TiSi3O8 [Cmmm, orthorhombic] by r2SCAN → cell volume per atom 8.4 Å^3/atom
Ca2SiCO6 [R32, rhombohedral], -1.2% biaxial strain in the (0001) plane by PBE → cell volume per atom 13.4 Å^3/atom